Computed values

optB88-vdW run on CrB-type scandium monosilicide, (100) face, thickness t = 7.9 Å (remark: doubtful: it includes the strain energy of another functional's geometry) finished: surface energy σ = 2.01 J/m²
LDA run on B1 caesium iodide, (001) face, thickness t = 7.6 Å finished: surface energy σ = 0.14 J/m²
MACE-MPA-0 (machine-learned potential) run on 4H-Ag (P63/mmc), (0001) surface, 11.7 Å film finished: surface energy σ = 0.70 J/m²; vs measured: Ag (Fm-3m): mean surface energy 1.12 J/m² (at the melting point)
SCAN run on YNbO4 (yttrium orthoniobate) (P2/c), (001) face, thickness t = 10.5 Å (remark: doubtful: it includes the strain energy of another functional's geometry) finished: surface energy σ = 1.09 J/m²
SevenNet-0 (machine-learned potential) run on wurtzite CdTe (P63mc), (10-10) surface, 4.0 Å film finished: surface energy σ = 0.13 J/m²
PET-OMAD-S (machine-learned potential) run on Sn3Ge3SeS2Te3 (Cm), (010) face, thickness t = 12.4 Å finished: surface energy σ = 0.29 J/m²
r2SCAN+D4 run on c-boron monophosphide, (110) face, thickness t = 11.3 Å finished: surface energy σ = 2.32 J/m²
SevenNet-0 (machine-learned potential) run on SrCaPBr (P4/mmm), (110) surface, 12.3 Å film finished: surface energy σ = 0.29 J/m²
RPBE run on MgCd2Te3 (P3m1), (11-20) face, thickness t = 9.3 Å (remark: doubtful: it includes the strain energy of another functional's geometry) finished: surface energy σ = 0.22 J/m²
EAM (force field) run on CoAg (R-3m), (10-10) surface, 4.6 Å film finished: surface energy σ = 1.30 J/m²
EAM (force field) run on D0a Cu3Al, (001) face, thickness t = 9.1 Å finished: surface energy σ = 1.35 J/m²
r²SCAN run on Ga2Al3As4Sb (R3m), (11-20) face, thickness t = 6.1 Å (remark: doubtful: it includes the strain energy of another functional's geometry) finished: surface energy σ = 0.77 J/m²
PET-MAD-S 1.6 (machine-learned potential) run on PtPdSi2 (Pmn21), (100) surface, 7.1 Å film finished: surface energy σ = 1.54 J/m²
MACE-MPA-0 (machine-learned potential) run on gamma-TiCu (P4/nmm), (001) surface, 17.5 Å film finished: surface energy σ = 2.15 J/m²
GGA-PBEsol run on CaCuP (P63/mmc), (11-20) face, thickness t = 6.0 Å finished: surface energy σ = 1.32 J/m²
MACE-MPA-0 (machine-learned potential) run on Al2Cu (P2/m), (001) face, thickness t = 13.1 Å finished: surface energy σ = 0.87 J/m²